formula & space group & case & method & result & expt. \\
\hline
In$_4$As$_3$Te & I-42m & - & r2SCAN+rVV10 & K$_0$ 46 GPa & - \\
V5Ru2Os & I4/mmm & (314) surface & r2SCAN+rVV10 & γ$_{surf}$ 3.59 J m⁻² & - \\
La2Zr2O7 & C2/m & - & DD-r2SCANH with spin-orbit coupling & calculated band-gap energy 6.79 eV & - \\
Pr4N3 & R-3m & - & r²SCAN & theoretical density 6.85 g/cc; energy above the lowest-energy combination of other phases -3 meV/atom; total density of states (TDOS) at E$_F$ 0.30 per eV per atom & - \\
ErZnAsO & P4/nmm & - & HSE06 & lattice thermal conductivity along the a axis at room temperature from the Boltzmann transport equation with HSE06 6.96 W/(m K); bb component of the lattice thermal conductivity tensor at room temperature (BTE with HSE06 force constants) 6.96 W/(m K); κ$_L$,c (300 K, BTE, HSE06) 2.42 W/(m K); MFP below which phonons contribute 50% of κ$_{lat}$ at room temperature (HSE06, BTE) 16.1 nm; directionally averaged lattice thermal conductivity κ$_L$ of the isotopically pure crystal at room temperature from the HSE06 phonon BTE 5.48 W/(m K); 4-phonon scattering normalised by total scattering for heat-transporting modes at room temperature (phonon Boltzmann equation, HSE06 hybrid DFT) 9.2 % & - \\
rubidium sodium cobalt oxide RbNaCoO$_3$ & C2/c & - & r2SCAN+U & calculated minimum direct band gap 1.00 eV & - \\
Mg3Pt5 & Cmmm & - & anisotropic Eliashberg theory in r2SCAN & anisotropic Eliashberg T$_c$ (r2SCAN) 0.0 K & - \\
tin diselenide & R-3m & - & r2SCAN+rVV10 & theoretical density 5.72 g/cc; energy above the lowest-energy combination of other phases 6 meV/atom; atomisation energy per atom 3.39 eV atom⁻¹ & SnSe2 (P-3m1): cohesive energy = 3.03 eV per atom (heats of formation); SnSe2 (trigonal, P-3m1): density = 6.01 g/cm³ \\